| crystal | case | functional | result |
|---|---|---|---|
| gaseous SF3 | - | PBE0-D3(BJ) | shortest S-F distance (centre to ligand) 1.569 Å; longest S-F distance (centre to ligand) 1.659 Å; intrinsic atomic orbital charge on the central S 1.42 e; Bader charge on the central S 1.95 e |
| gaseous SF4Br⁺ | singlet, in loosely held pieces, cation of: bromotetrafluorosulfur | ωB97X-D3(BJ) | shortest S-F distance 1.516 Å; S-Br distance 3.924 Å |
| gaseous SF4Cl⁻ | singlet, anion of: chlorotetrafluorosulfur | ωB97X-D3(BJ) | shortest S-F distance (center to ligand) 1.574 Å; longest S-F distance (center to ligand) 1.701 Å; S-Cl distance 2.500 Å; smallest Cl-S-F angle 84 degrees; largest Cl-S-F angle 175 degrees; smallest F-S-F angle 86 degrees |